- elementary step *PH → *H + *P on the Al-terminated (100) surface of NiAl: rev-vdW-DF2 breaking P-H bond distance at the TS 1.60 angstrom, rigid-slab imaginary frequency at the first-order saddle point, given as a positive number 57 cm⁻¹, q_Bader(ads) at the TS -1.53 e, zero-point vibrational energy correction to the forward reaction barrier -0.07 eV
- gas-phase dissociative electron attachment e⁻ + YCl3(PMe3) → YCl2(PMe3) + Cl⁻: r²SCAN-D4//ωB97X-D3(BJ) (remark: not checked against measurements) 0 K thermochemical threshold energy 2.18 eV
- HZO [Pc], nitrogen at an interstitial site, net spin 1 μB at charge +4 and 0 μB at charge +3, in a metastable form at charge +3: r²SCAN (remark: one charge is never the lowest (negative U); one charge would lose its carrier to a band; such energies were too low in their lab check) vertical emission energy for radiative electron capture at charge state +4 2.83 eV
- zinc-blende InSb [F-43m], Bi on In's site: DD-RSH-CAM (remark: a further charge may be stable; this method missed its lab check) lowest stable charge state 0.00 e
- a-In-Zn-O (cation ratio In:Zn = 1:2), O atom (bonded to 4 In; 3.48 Å from the defect) at an O vacancy holding two H (charge +2; as one H on metal and a hydroxyl; the missing O was bonded to 2 In and 2 Zn; nearest metals In at 2.1 Å, Zn at 2.1 Å, Zn at 2.4 Å, In at 2.8 Å and Zn at 3.0 Å): LAK on r²SCAN geometries (remark: such values missed their lab check; a learned potential made the glass) ¹⁷O NMR quadrupolar coupling parameter C_Q 1.87 MHz
- scandium trialuminide [Pm-3m], L12 structure, in compression along [100], other stresses relaxed: r²SCAN (V − V0)/V0 at 0.8% strain in compression -0.5 %, (V − V0)/V0 at 2% strain in compression -1.3 %, (V − V0)/V0 at 4% strain in compression -2.5 %, (V − V0)/V0 at 6% strain in compression -3.5 %, (V − V0)/V0 at 8% strain in compression -4.3 %, (V − V0)/V0 at 10% strain in compression -4.9 %
- interstitial H at the coincidence interface of Al3Sc(111) with N-terminated wurtzite AlN(000-1), most stable site, one solute atom per 1.16 nm², matched at 4:13 surface cells, rotated by 13.9°, AlN strained by 3.2% and 3.2%: r²SCAN (remark: an idealized interface, with no sites tried inside the AlN) minimum H-Al distance from the solute 1.92 angstrom, minimum H-N distance from the solute 2.64 angstrom, net atomic charge of the H solute (Bader) -0.94 e, Voronoi volume VV of solute H 11.1 Å³
- adsorbed tungsten cluster of 4 atoms on clean monoclinic ZrO2(-111), lowest form found, unreacted with the surface: HSE06+D3(BJ)//r²SCAN+rVV10 (remark: the same calculation in r2SCAN+rVV10 missed its lab check) per-atom atomization energy of the supported cluster, to free atoms and the bare surface 5.05 eV
- otherwise uncovered (110) surface of GaAs, reaction PH2* + H* → PH* + H2(g) (elimination from an adsorbed fragment; the group's H leaves with the other site's H, and its P atom bonds to that site) at two bonded surface atoms (Ga-PH2 and As-H), 1.35 nm² cell: ωB97M-V//r²SCAN+rVV10 (remark: not checked against measurements) energy change of reaction, final state = separated products 0.93 eV, E_rxn, adsorbed final state, no desorption 0.84 eV, product desorption energy 0.09 eV
- a-In-Zn-O (cation ratio In:Zn = 2:1), In atom (bonded to 5 O; 3.87 Å from the defect) at an O vacancy (charge +2; the missing O was bonded to 4 In; nearest metals In at 2.1 Å, In at 2.3 Å, In at 2.5 Å, In at 2.6 Å and In at 3.3 Å): LAK on r²SCAN geometries (remark: such values missed their lab check, which had only other elements; a learned potential made the glass) QCC C_Q for In-115 -187 MHz
- hafnium disilicide [Cmcm], Cl on Si's site near Si on Hf's site: r²SCAN off-site displacement of Cl relative to the nearest Si site of the defect-free lattice 0.48 angstrom
- MgO [Fm-3m], Li on Mg's site next to N on O's site, charge +3, Cs symmetry: PBEsol at r²SCAN's lattice interatomic distance d_N–O from the defect N, averaged over 2 adjacent O atoms 1.380 angstrom, interatomic distance d_Li–O from the defect Li, averaged over 3 adjacent O atoms 1.845 angstrom
- alpha-aluminum oxide [R-3c], complex of carbon on the oxygen site and silicon on the aluminum site, in its lowest form at each charge: HSE (remark: the supercell may bias an open shell's anisotropy; not checked against measurements) lowest principal elastic dipole moment at charge 0 (positive sign: defect expands the lattice) 0.1 eV, median of the three elastic dipole tensor eigenvalues for the defect with charge 0 (positive when the crystal tends to expand) 5.2 eV, maximum eigenvalue of the elastic dipole tensor Pij for q = 0 (positive = expansive) 7.9 eV
- a-In-Zn-O (cation ratio In:Zn = 1:1), O atom (bonded to 1 In and 2 Zn; 2.02 Å from the defect) at interstitial H (charge -1; as a hydroxyl; nearest metals Zn at 2.4 Å, Zn at 2.5 Å, Zn at 2.6 Å, Zn at 2.8 Å and In at 3.3 Å): r²SCAN (remark: such values missed their lab check; a learned potential made the glass; it may ionize in a larger cell; metals trap two of the electrons, and in HSE06 such forms are almost never as stable as charge +1) ¹⁷O NMR quadrupolar coupling parameter C_Q 4.01 MHz, asymmetry parameter η of the electric field gradient tensor 0.44
- CH2OH adsorbed on the Si-terminated HfSi(210) surface (b < c < a): rev-vdW-DF2 adsorbate net charge from Bader charge analysis -0.66 e, change in work function due to adsorption of one adsorbate per 1.07 nm² -0.68 eV, harmonic ν_max of the adsorbate 3629 cm⁻¹
- Hf0.75Zr0.25O2 (polar orthorhombic Pca2₁) doped with La on 6.25% of the cation sublattice and charge-balanced by vacancies on 1.56% of O sites, stress-free, one quasi-random Hf23Zr7La2O63 cell, uniform polarization reversal with oxygen crossing the cation planes, through Pbcm: r²SCAN (remark: not checked against measurements) ferroelectric switching energy barrier 155.5 meV per formula unit, energy difference between the reversed and initial states at fixed dopant positions 5.2 meV per formula unit, spontaneous polarization Ps (half the switched charge along c) 67.1 μC/cm²
- the aqueous cleavage of the Si-Si bond of SiF-Si across the dimer of a nine-atom cage cut from Si(100) and capped with H (a cluster model of silicon) by water, 3 further explicit waters, in pure water, associative path: PBE0-D3(BJ)/SMD//B3LYP-D4 (remark: this method missed its lab check; the change with temperature is unreliable) log₁₀(k_TST/s⁻¹) per bond (pure H₂O, 80 °C) 0.8, log₁₀(k_TST/s⁻¹) per bond (pure H₂O, 160 °C) 1.3
- Si–N scission of a water-solvated silicon nitride cluster (Si(NH2)3-NH2) by H3PO4 in combination with the H3O⁺ cation, 3 further explicit waters, etchant at 1 mol/L, its parts already together, associative path: ωB97M-V/SMD//B3LYP-D4 (remark: this method missed its lab check) electronic energy of the Si–O bond-forming first transition state with respect to the separated reactants -104.3 kJ mol⁻¹, INT2 (adduct) electronic energy relative to infinitely separated reactants -151.8 kJ mol⁻¹
- bare α-quartz SiO2(0001), closed by siloxane bridges, etch step (*O)2SiF2 + H2O(g) → (*O)SiF2(OH) + *OH (H2O breaking the Si-O back bond; once the site has reacted with 2 HF), 1.44 nm² cell: transition-state theory on rev-vdW-DF2//r²SCAN+rVV10 (remark: r2SCAN+rVV10 missed its lab check on barriers) log10 r (r in s⁻¹ per free site) from the gas phase at 1 Torr, 25 °C -9.9, log10 r (r in s⁻¹ per free site) from the gas phase at 1 Torr, 250 °C -5.1, log10 r (r in s⁻¹ per free site) from the gas phase at 1 Torr, 600 °C -2.5, log10 of the rate constant (s⁻¹) from the adsorbed state at 25 °C -4.2, log10 of the rate constant (s⁻¹) from the adsorbed state at 250 °C 2.0
- SiMe3Cl adsorbed on bare tetragonal W2N(001), of the β-Mo2N type, coverage 0.68 per nm², intact: vdW-DF2 (remark: the same calculation in r2SCAN+rVV10 missed its lab check; the surface is metastable, as it has a lower form; at best metastable, as a reacted form is lower in r2SCAN+rVV10) E_ads (negative for stable adsorption) -0.67 eV
- adsorbed Sn monomer on the p(2×2) buckled-dimer phase of clean Si(100): transition-state theory on HSE06//r²SCAN+rVV10 with r²SCAN+rVV10's prefactor (remark: the same calculation in r2SCAN+rVV10 missed its lab check on barriers; probably depends on the cell's size; assumes that the spin changes freely along the path) hopping rate per path in the second easiest direction at 25 °C 15000 s⁻¹, hopping rate per path in the second easiest direction at 100 °C 750000 s⁻¹, hopping rate per path in the second easiest direction at 250 °C 6.5e+07 s⁻¹, hopping rate per path in the second easiest direction at 400 °C 7.6e+08 s⁻¹
- clean (111)-oriented Cu2O surface, I atom (in H2ISi; bonded to Si, and to Cu of the surface) of reacted SiH2I2 (split into H2ISi (on Cu and O) and I (on Cu)), coverage 0.81 per nm²: PBEsol ΔSCF on r²SCAN+rVV10 geometries (remark: its lab check passed, but had no case like this; another termination may be more stable; the surface is metastable, as it has a lower form; includes a rearrangement of the slab; other products may be lower) I 3d5/2 BE (vs. E_vac of the adsorbate-free surface, one-point calibration to experiment) 625.76 eV
- aqueous conversion of [Cd(C2H5O7P2)(H2O)4]⁻ (octahedral, singlet, ligand bound by 2 phosphoryl O, protonated at alcohol O and phosphoryl O) to [Cd(C2H5O7P2)(H2O)3]⁻ (trigonal bipyramidal, singlet, ligand bound by 2 phosphoryl O, protonated at alcohol O and phosphoryl O), balanced by liquid water; ligand, in any protonation state: 1-hydroxyethane-1,1-diphosphonate: PBE0-D3(BJ)/SMD//B3LYP-D4 with no outer waters (remark: not checked against measurements) ΔG⦵ at 25 °C 8.5 kJ mol⁻¹
- amorphous Ga-Zn oxide (Ga:Zn = 1:2), O atom (bonded to 3 Zn at 1.90 to 1.91 Å), defect-free, quenched sample 3: LAK on r²SCAN geometries (remark: such values missed their lab check; a learned potential made the glass) ¹⁷O NMR quadrupolar coupling parameter C_Q 3.82 MHz
- gaseous AlMe(NMe2)2, name: bis(dimethylamido)(methyl)aluminium: binary-encounter-Bethe (BEB) theory on G0W0 levels//ωB97X-D3(BJ) (remark: this method missed its lab check) total electron ionization (EI) cross-section maximum 23.8 Å²
- (01-12) surface of α-AlF3 at its pentacoordinate site, reaction Al* + 3 F* + 3 CF3COOH(g) → Al vacancy + Al(CF3COO)3(g) + 3 HF(g) at a top Al atom (originally bonded to 5 F), 1.92 nm² cell: rev-vdW-DF2//r²SCAN+rVV10 (remark: r2SCAN+rVV10 missed its lab check on which materials etch) energy of the overall reaction per atom removed 4.88 eV
- zinc blende gallium(III) phosphide, complex of oxygen on the phosphorus site and silicon on the gallium site, charge 0, Cs symmetry, local vibrational mode: the highest of 6, shared by the defect's Si and O: r²SCAN mode kinetic energy fraction on the defect O 0.66, mode kinetic energy fraction on the defect Si 0.34, angle of the mode eigenvector to a ⟨110⟩ axis at the defect's oxygen atom 15 degrees
- the aqueous cleavage of the In-P bond of In(OH)2(H2O)-PH2 (a cluster model of InP) by OH⁻, 1 further explicit water, etchant at 1 mol/L, hydrolysis: B3LYP-D4/C-PCM (remark: this method missed its lab check; the metal has fewer neighbors than in many solids, so may react far more easily than its film; the metal may hold too few waters; with so few waters the barrier may be far off; ωB97M-V's barriers on metals are below measured ones) G(top) − G(bottom) at 25 °C for the two points that set the ωB97M-V barrier 129.0 kJ mol⁻¹
- dissociation of adsorbed MoF6 into adsorbed MoF5 and F on the Cl-covered, Si-terminated Mo3Si(110) surface (7.4 Cl nm⁻²), 1.35 nm² cell: optB88-vdW//rev-vdW-DF2 (remark: the same calculation in rev-vdW-DF2 missed its lab check on clean surfaces' barriers; the layer rearranges into a higher form than its reference, and a lower one may exist; any barrier to entering the layer is left out) TS energy vs. gas-phase reactant -0.88 eV
- β-Si3N4(0001) with 6.0 NH2 and 6.0 NH per nm², reaction N-H* + SiMe2Cl2 → N-SiMe2Cl* + HCl (first ligand exchange), 1.50 nm² cell: HSE06-D3(BJ)//r²SCAN+rVV10 with a CCSD(T) cluster correction (remark: not checked against measurements) reactant Ead (negative for exothermic adsorption) -0.50 eV
- glassy In2O3, H on metal at interstitial H (charge -1): r²SCAN (remark: such values missed their lab check, which had only other elements; a learned potential made the glass; some sites aren't minima in HSE06; some sites include a lasting rearrangement of the glass; most sites probably have a lower form) ²H C_Q magnitude (mean of 28 sites) 0.049 MHz, minimum magnitude of the ²H quadrupolar coupling constant C_Q over 28 sites 0.019 MHz, largest absolute ²H quadrupole coupling constant C_Q among 28 sites 0.084 MHz, 1σ spread in the magnitude of C_Q(²H) across 28 sites 0.017 MHz, size of the quadrupole coupling C_Q of ²H, mean over the 3 sites where it's bonded to 1 In 0.045 MHz, size of the quadrupole coupling C_Q of ²H, mean over the 22 sites where it's bonded to 2 In 0.052 MHz
- AlN(10-10), with one NH2 on each top Al and one H on each top N, Si atom (in SiH3; bonded to 3 H, and to N of the surface) of the adsorbed product of the step N-H* + SiH3(NiPr2) → N-SiH3* + HNiPr2, coverage 1.08 per nm²: r²SCAN on r²SCAN+rVV10 geometries (remark: the product may have lower forms) Bader charge on Si in the ground state 2.73 e, net Bader charge of the core-ionized silicon atom, core-hole charge included 2.12 e, adsorbate's uptake of Bader electrons in response to core ionisation (overstates the charge transfer) 0.38